DFT results

compound	symmetry	method	V/N [Å^3/atom]
LaRhGe	P21/c, monoclinic	r²SCAN	22